Simulation summary

orthorhombic Hf2MoTl (space group Cmmm) / PBEsol+DMFT / maximum long-time d-shell magnetic moment in the paramagnetic phase 0.088 μ_B / highest instantaneous on-site magnetic moment of the d electrons 1.675 μ_B / quasi-particle mass in units of the bare band mass 1.041